DFT results

| compound | symmetry | case | theory | remark | energy of formation [eV per atom] |
|---|---|---|---|---|---|
| Hf2NbAl | Cmcm, No. 63 | - | r²SCAN | - | -0.25 |
| HfNbS4 | C2/m, No. 12 | - | rev-vdW-DF2 | - | -1.42 |
| Co2Pb3 | P-4c2, No. 116 | - | SevenNet-0 (machine-learned potential) | - | 0.41 |
| Ga8Te3Se | Amm2 | - | r²SCAN | - | 0.02 |
| Rb2In2As2O | C2/m, No. 12 | - | PBEsol | - | -0.75 |
| Mn2Zr2CSi2 | I4/mmm | - | RPA@PBEsol | doubtful: it includes the strain energy of another functional's geometry | -0.63 |
| TiPo | P6_3/mmc, No. 194 | - | rev-vdW-DF2 | - | 0.03 |
| Cs2Au2SeS5 | C2 | - | TPSS | doubtful: it includes the strain energy of another functional's geometry | -0.45 |
| LaVS4 | I4_1/a, No. 88 | - | PBEsol | - | -1.24 |
| AlNb2Mo | Fm-3m, No. 225 | - | r²SCAN | - | -0.13 |
| Y3O | P6322 | - | SevenNet-l3i5 (machine-learned potential) | - | -1.49 |
| La2SbSe | Imma, No. 74 | - | r²SCAN | - | -1.90 |
| MgSc3Ru6Ni2 | R3m, No. 160 | - | r²SCAN | - | -0.33 |
| ZrTa3Pt2Ge4 | P1, No. 1 | P1 order with 44% unlike pairs | PBEsol | - | -0.47 |
| Ti5Pt3 | P-4m2, No. 115 | - | RPA@r2SCAN | - | -0.79 |
| Pd9NiSb2 | P4/mmm, No. 123 | - | PET-OMat-S (machine-learned potential) | - | -0.26 |
| AgGa3As2Te2 | P-4m2 | - | PBEsol | - | -0.24 |
| Ag5Co2S4Br | Imm2, No. 44 | - | r²SCAN | doubtful: it includes the strain energy of another functional's geometry | -0.20 |
| CrAu5As | P4/mmm, No. 123 | - | PET-OMat-S (machine-learned potential) | not the ground state | 0.10 |
| BaMgBiF | P4/nmm, No. 129 | - | HSE06 | - | -2.03 |
| TaAuGa2 | P4/mmm, No. 123 | - | MS2 | - | -0.22 |
| Sn2GeC | P-6m2, No. 187 | - | r²SCAN | - | 0.68 |
| SrEu4Ag5 | P4/mmm, No. 123 | - | HSE06 | - | -0.25 |
| Hf6VCrMn8 | I4/mmm, No. 139 | - | PBEsol | doubtful | -0.09 |